Computed values

formula  space group  theory  result
Ga2TaO5  #1  DFT-r2SCAN  volume 11.8 Å³/atom
SrRuO3  #194  DFT-r2SCAN  formation energy -2.01 eV/atom
NiPd2O5  P-1  r²SCAN+U  net magnetic moment 0.00 μB/atom
TiGeMoS4  #143  r²SCAN+rVV10  volume 18.7 Å³/atom
MoSbO4  #113  DFT-HSE06  calculated band gap 1.69 eV
Fe4Ni2Pt  #123  DFT-r2SCAN  volume 13.2 Å³/atom
HfMoFeCo3Al2  #25  DFT-PBEsol  volume 12.8 Å³/atom
Cu3CdSbS5  #62  r²SCAN+rVV10  density 4.88 g/cm³; energy above competing phases 58 meV/atom; cohesive energy 3.55 eV/atom; states at Fermi level 0.43 per eV per atom
AlCO2N  C2/c  DFT-r2SCAN  shear modulus 118 GPa; Young's modulus 294 GPa
HfMo2Mn  #156  DFT-r2SCAN  density 10.42 g/cm³; energy above competing phases 102 meV/atom; cohesive energy 5.25 eV/atom; states at Fermi level 0.68 per eV per atom
Zr2Ta2CuC3  P63/mmc  DFT-r2SCAN  density 9.96 g/cm³; energy above competing phases 138 meV/atom; cohesive energy 7.38 eV/atom; states at Fermi level 0.38 per eV per atom
LaZrO2  #227  DFT-r2SCAN  density 7.67 g/cm³; energy above competing phases 275 meV/atom; cohesive energy 6.60 eV/atom; states at Fermi level 0.55 per eV per atom